Calculated properties

Ag2Fe3O6Pb2 in C2/m, monoclinic by PBE+U => energy of formation -0.9 eV/atom